Simulation summary

At the SevenNet-0 (machine-learned potential) level, In3Al2P2Sb3 [R3m] ((0001) plane strained biaxially by -1.5%) (remark: without LO-TO splitting) shows a highest optical phonon frequency at Γ of 412 1/cm.
At the DFT (PBEsol) level, Sc3Cu4Si2 [P-62m] shows a lowest zone-center optical phonon frequency (negative if imaginary) of 132.1 1/cm, an e-ph resistivity at 300 K (I ∥ ab) of 27.59 uOhm cm, a phonon-induced electrical resistivity in the c direction at 300 K of 15.18 uOhm cm, an electron-phonon mass enhancement parameter λ of 0.275 and a 300 K electron mean free path of 6.766 nm.
At the r2SCAN meta-GGA level, Ca4AlCo3O10 [Cm] shows a cell volume per atom of 11.7 A^3/atom.
According to MACE-MPA-0 (machine-learned potential), In2Ga3P2As3 [Imm2] has a formation energy per atom of -0.30 eV/atom.
At the G0W0+BSE level, Na2BF5 [I4_1/amd] shows an Eb (lowest direct exciton) of 2.341 eV, a spectral position of the lowest-energy bright exciton of 9.002 eV and an index of refraction n at a wavelength of 589 nm accounting for electron-hole attraction of 1.289.
Experiment gives GaSb (F-43m) a thermal conductivity of 0.33 W/(cm K) (cubic, 300 K). According to DFT (PBEsol), GaSb (gallium(III) antimonide) has an isotropic average of the lattice thermal conductivity tensor at 300 K of 32.68 W/(m·K) and an isotropic average of the lattice thermal conductivity tensor at 300 K in the absence of isotopic disorder of 33.57 W/(m·K).
In experiments on CuGaSe2 (chalcopyrite, I-42d), the band gap is 1.68 eV (300 K). At the GW (G0W0@HSE06) level, CuGaSe2 (copper gallium selenide) [P-4m2] shows a calculated minimum direct energy gap of 0.955 eV.
At the HISS level, BeCd2Zn2Te5 [R3m] shows a cell volume per atom of 29.7 A^3/atom.
At the r2SCAN+rVV10 level, Ti2SSe3 [P-3m1] shows a lowest zone-center optical phonon frequency (negative if imaginary) of 42.41 1/cm.
At the rVV10 level, VSTe [P3m1] shows a K0 of 33 GPa.
According to DFT (PBEsol), Ca3SeC3 [Cmmm] has a lowest zone-center optical phonon frequency (negative if imaginary) of 46.77 1/cm.
At the PET-MAD-S 1.6 (machine-learned potential) level, Rb3Sc3TeSe5 [Cm] shows a formation energy per atom of -1.80 eV/atom.